Calculated properties

compound & symmetry & method & result \\
\hline
MgHgS2 & I-42d & r2SCAN meta-GGA & mean phonon frequency (Mg) 257 cm-1; mean phonon frequency (Hg) 56 cm-1; mean phonon frequency (S) 238 cm-1 \\
LiTl3Mo2O8 & P63mc & r2SCAN meta-GGA & mean phonon frequency (Li) 441 cm-1; mean phonon frequency (Tl) 43 cm-1; mean phonon frequency (Mo) 282 cm-1; mean phonon frequency (O) 394 cm-1 \\
MnGaF$_5$·2H$_2$O & Imma, no. 74 & r²SCAN+U & mean phonon frequency (Mn) 191 cm-1; mean phonon frequency (Ga) 259 cm-1; mean phonon frequency (O) 384 cm-1; mean phonon frequency (H) 1675 cm-1; mean phonon frequency (F) 295 cm-1 \\
zirconium germanide Zr$_5$Ge$_3$ & P6$_3$/mcm, no. 193 & r2SCAN meta-GGA & mean phonon frequency (Zr) 167 cm-1; mean phonon frequency (Ge) 179 cm-1 \\
K2NiF4-type dirubidium manganese tetrafluoride & - & r²SCAN+U & mean phonon frequency (Rb) 85 cm-1; mean phonon frequency (Mn) 213 cm-1; mean phonon frequency (F) 217 cm-1 \\
Y2AgAuO4 & P-6m2 & r2SCAN meta-GGA & mean phonon frequency (Ag) 101 cm-1; mean phonon frequency (Y) 179 cm-1; mean phonon frequency (Au) 87 cm-1; mean phonon frequency (O) 423 cm-1 \\
NiSrTeO$_6$ & P312, no. 149 & r²SCAN+U & mean phonon frequency (Sr) 130 cm-1; mean phonon frequency (Ni) 367 cm-1; mean phonon frequency (Te) 252 cm-1; mean phonon frequency (O) 475 cm-1 \\
Ag6ZnF12 & R-3 & r2SCAN meta-GGA & mean phonon frequency (Ag) 119 cm-1; mean phonon frequency (Zn) 192 cm-1; mean phonon frequency (F) 220 cm-1 \\
copper cadmium indium sulfide CuCd$_2$InS$_4$ & I$\bar{4}$2m, no. 121 & r2SCAN meta-GGA & mean phonon frequency (Cu) 105 cm-1; mean phonon frequency (Cd) 99 cm-1; mean phonon frequency (In) 123 cm-1; mean phonon frequency (S) 255 cm-1 \\
hexagonal gallium monotelluride & P6$_3$/mmc, no. 194 & r²SCAN+rVV10 & mean phonon frequency (Ga) 163 cm-1; mean phonon frequency (Te) 107 cm-1 \\
lanthanum gold oxide LaAuO$_3$ & P2$_1$/m, no. 11 & r2SCAN meta-GGA & mean phonon frequency (La) 136 cm-1; mean phonon frequency (Au) 150 cm-1; mean phonon frequency (O) 419 cm-1 \\
CdZnSn2Sb4 & I-4 & r²SCAN+rVV10 & mean phonon frequency (Cd) 100 cm-1; mean phonon frequency (Zn) 138 cm-1; mean phonon frequency (Sn) 125 cm-1; mean phonon frequency (Sb) 120 cm-1 \\
K$_2$MnO$_4$ (dipotassium manganate) & Pnma, no. 62 & r²SCAN+U & mean phonon frequency (K) 121 cm-1; mean phonon frequency (Mn) 397 cm-1; mean phonon frequency (O) 392 cm-1 \\
ordered ZnSiAs$_{1.5}$P$_{0.5}$ & C2, no. 5 & r2SCAN meta-GGA & mean phonon frequency (Zn) 153 cm-1; mean phonon frequency (Si) 346 cm-1; mean phonon frequency (As) 186 cm-1; mean phonon frequency (P) 310 cm-1 \\
Sn2O(SO4) & P-421c & r2SCAN meta-GGA & mean phonon frequency (Sn) 114 cm-1; mean phonon frequency (S) 665 cm-1; mean phonon frequency (O) 461 cm-1 \\
yttrium gold antimonide Y$_3$Au$_3$Sb$_4$ & I$\bar{4}$3d, no. 220 & r2SCAN meta-GGA & mean phonon frequency (Y) 120 cm-1; mean phonon frequency (Au) 87 cm-1; mean phonon frequency (Sb) 120 cm-1 \\